Simulation summary

Q: What does DFT (LDA) give for ZnPtAgSc (space group F-43m, no. 216) (on the lattice of ScRhPtZn)?
A: The N(E) within ~0.2 eV of EF is 0.453 states/eV per atom and the mean Fermi velocity ⟨vF⟩ is 6.609 10⁵ m/s.

Q: What does DFT-r2SCAN give for InPdScMg (space group F-43m, no. 216)?
A: The N(E) within ~0.2 eV of EF is 0.490 states/eV per atom, the mean Fermi velocity ⟨vF⟩ is 6.217 10⁵ m/s, the direction-averaged Drude plasma frequency is 5.408 eV and the orientationally averaged ρλ figure of merit is 11.38 10⁻¹⁶ Ω m².

Q: What does HSEsol give for BiAg3Se4 (space group C2/m, no. 12)?
A: The N(E) within ~0.2 eV of EF is 0.282 states/eV per atom.

Q: What does DFT-PBEsol give for PdV3N (space group Pm-3m, no. 221)?
A: The N(E) within ~0.2 eV of EF is 0.946 states/eV per atom, the GH is 116.7 GPa, the Hill Young's modulus EH is 303.5 GPa, the elastic stiffness c11 is 438.0 GPa, the elastic stiffness c12 is 160.2 GPa and the elastic stiffness c44 is 103.9 GPa.

Task: estimate the r2SCAN+rVV10 result for MoTa5 (space group P4/mmm, no. 123).
Answer: N(E) within ~0.2 eV of EF 1.066 states/eV per atom

Q: What does DFT-PBEsol give for Zn2Pd3Hf (space group P4/mmm, no. 123)?
A: The N(E) within ~0.2 eV of EF is 0.419 states/eV per atom, the direction-averaged Drude plasma frequency is 5.396 eV, the Drude ħω_p (ab-plane component) is 5.910 eV, the ħω_p,c is 4.183 eV, the orientationally averaged ρλ figure of merit is 11.32 10⁻¹⁶ Ω m² and the in-plane ρλ product is 9.436 10⁻¹⁶ Ω m².

Q: What does optB88-vdW give for WPtS3Se (space group Cm)?
A: The N(E) within ~0.2 eV of EF is 0.588 states/eV per atom.

Task: estimate the DFT-HSE06 result for Nb2TiCN2 (space group I4mm, no. 107).
Answer: N(E) within ~0.2 eV of EF 0.312 states/eV per atom